Compound & System & Method & Remark & Result \\
\hline
antiparallel 2L ZrSe$_2$ at the AbC AcB → AbC BaC sliding midpoint & sites lettered from the bottom, anions in capitals & LDA & not checked against measurements; rough, as the gap is nearly or fully closed & total energy relative to the AbC AcB stacking 11.97 meV per unit cell; vertical separation between the closest atomic planes of neighboring layers 3.006 angstrom \\
antiparallel 2L HfSe$_2$ at the AbC AcB → AbC BaC sliding midpoint & at -4% biaxial strain, sites lettered from the bottom, anions in capitals & HSE06-D3(BJ) on r2SCAN+rVV10 geometries & not checked against measurements; sensitive to the layer spacing, which this method didn't relax & total energy relative to the AbC AcB stacking 21.31 meV per unit cell \\
antiparallel bilayer of PtS2 with its upper layer shifted 1/6 of the cell's long diagonal from AbC CbA stacking & at -4% biaxial strain, sites lettered from the bottom, anions in capitals, AbC AcB is at 1/3 & r2SCAN+rVV10 & not checked against measurements & total energy relative to the AbC AcB stacking 48.18 meV per unit cell; vertical separation between the closest atomic planes of neighboring layers 3.467 angstrom; electrostatic potential jump from the vacuum below to the vacuum above 11.6 mV \\
an antiparallel bilayer of PtSe2 in AbC CbA stacking & sites lettered from the bottom, anions in capitals & rev-vdW-DF2 & not checked against measurements; sensitive to the choice of valence shells & total energy relative to the AbC AcB stacking 128.29 meV per unit cell; vertical separation between the closest atomic planes of neighboring layers 3.743 angstrom \\
bilayer van der Waals heterostructure of SnSe$_2$ on ZrSe$_2$ in the antiparallel AbC BaC configuration & sites lettered from the bottom, anions in capitals, strained to a common lattice & LDA & not checked against measurements & total energy relative to the AbC AcB stacking 24.35 meV per unit cell; vertical separation between the closest atomic planes of neighboring layers 2.947 angstrom; electrostatic potential jump from the vacuum below to the vacuum above -62.8 mV; interlayer shear frequency ω$_S$ in the rigid-layer model 11.3 cm⁻¹; wavenumber of the rigid-layer breathing mode 31.0 cm⁻¹ \\
an antiparallel bilayer of HfS2 midway between AbC AcB and AbC BaC stacking & sites lettered from the bottom, anions in capitals & r2SCAN+rVV10 & not checked against measurements & total energy relative to the AbC AcB stacking 11.79 meV per unit cell; vertical separation between the closest atomic planes of neighboring layers 3.176 angstrom \\
an antiparallel bilayer of SnSe2 in AbC CbA stacking & at -4% biaxial strain, sites lettered from the bottom, anions in capitals & HSE06-D3(BJ) on r2SCAN+rVV10 geometries & not checked against measurements; sensitive to the layer spacing, which this method didn't relax & total energy relative to the AbC AcB stacking 122.17 meV per unit cell \\